near-interfacial C-site Si in the SiO2/4H-SiC(1-100) system, on the 4H-SiC side, 2.1 Å from interface 2, site with 4 Si nearest neighbors
functional: r²SCAN
remark: one site in one model; one charge is only metastable; includes a wider rearrangement of the stack; its rebonding leaves an atom further out short of a bond; not converged with the cell's size; its depth differs with its charge; the same calculation in HSE06 missed its lab check
transition level above valence band of 4H-SiC (+4/+3): -0.09 eV
transition level above valence band of 4H-SiC (+4/+2): -0.26 eV